Calculated properties

We ran r2SCAN on O on N's site with added H near the interface of Si3N4 on the polar faces of GaN (6.0 Å into the GaN from interface 2, the N face, (000-1), of GaN against Si3N4) (remark: one site in one model; this method missed its lab check) and found that its r(N-H) at charge +2 is 1.010 Å, its harmonic N-H stretching-mode wavenumber (q = +2) is 3550 cm-1, its anharmonic N–H stretch-mode frequency at charge state +2 is 3408 cm-1, its harmonic N–deuterium stretch wavenumber, q = +2 is 2594 cm-1 and its anharmonic N-D stretching frequency, charge state +2 is 2517 cm-1.